Calculated properties

| Crystal | System | Functional | Remark | Initial-state adsorption energy ΔE_ads (negative if energetically favourable) [eV] |
|---|---|---|---|---|
| α-cristobalite SiO2(101) with 4.9 single silanols per nm² | reaction Sn-O-H* + SiH(NMe2)3 → Sn-O-SiH(NMe2)2* + HNMe2 (next cycle's ligand exchange; following O-H* + SnCl4 → O-SnCl3* + HCl and then O-SnCl3* + H2O → O-SnCl2(OH)* + HCl and then O-SnCl2(OH)* + H2O → O-SnCl(OH)2* + HCl and then O-SnCl(OH)2* + H2O → O-Sn(OH)3* + HCl; the grafted Sn is bonded to one O and one OH of the surface), 1.63 nm² cell | RPBE//r2SCAN+rVV10 | not checked against measurements; includes a rearrangement of the surface; the starting surface has a lower form | 0.32 |